Computed values

With LAK on r2SCAN geometries, we obtain for an O atom (bonded to 3 In and 1 Zn at 2.08 to 2.24 Å) in amorphous InGaZnO4 quenched at 270 K/ps (defect-free, quenched sample 2) (remark: such values missed their lab check; a learned potential made the glass) a quadrupole coupling C_Q of ¹⁷O of 3.42 MHz.